{"compound": "isolated Ru adatom on Ta(110) with 25% Cr in the top layer", "method": "r2SCAN+rVV10", "remark": "this method missed its lab check on metal adatoms; the program warned about an electronic state; the added element's arrangement is assumed", "energy of adsorption from the free atom (negative for stable adsorption) [eV]": -6.693}
{"compound": "single Mo adatom on monolayer MoS2 under 3% of biaxial tension", "method": "r2SCAN+rVV10", "remark": "this method missed its lab check on metal adatoms", "energy of adsorption from the free atom (negative for stable adsorption) [eV]": -2.693}
{"compound": "Al/θ-TaN(0001) (single adatom, clean Ta-terminated surface)", "method": "rev-vdW-DF2", "remark": "the same calculation in r2SCAN+rVV10 missed its lab check on metal adatoms", "energy of adsorption from the free atom (negative for stable adsorption) [eV]": -3.728}
{"compound": "single Cu adatom on Cu(100) with 25% of the surface-layer atoms replaced by Pd", "method": "RPBE", "remark": "the same calculation in r2SCAN+rVV10 missed its lab check on metal adatoms; the added element's arrangement is assumed", "energy of adsorption from the free atom (negative for stable adsorption) [eV]": -2.498}
{"compound": "single Cu adatom on 1 ML pseudomorphic Re/Ru(0001)", "method": "r2SCAN+rVV10", "remark": "this method missed its lab check on metal adatoms; the added element's arrangement is assumed", "energy of adsorption from the free atom (negative for stable adsorption) [eV]": -3.882}
{"compound": "a single Ag adatom on two layers of pseudomorphic Ag on W(110)", "method": "PBEsol", "remark": "the same calculation in r2SCAN+rVV10 missed its lab check on metal adatoms; the added element's arrangement is assumed", "energy of adsorption from the free atom (negative for stable adsorption) [eV]": -2.461}
{"compound": "single C adatom on clean AlN(10-10)", "method": "PBEsol", "remark": "not checked against measurements", "energy of adsorption from the free atom (negative for stable adsorption) [eV]": -4.874}
{"compound": "single W adatom on clean GaN(10-10)", "method": "r2SCAN+rVV10", "remark": "this method missed its lab check on metal adatoms; a lower site may have been missed; the adatom is metastable, as it's lower once it enters or rearranges the surface; functionals disagree on its spin", "energy of adsorption from the free atom (negative for stable adsorption) [eV]": -4.197}